ZnSnO3 [R3m, rhombohedral] | rev-vdW-DF2 | lowest zone-center optical phonon frequency (negative if imaginary): 116.6 cm-1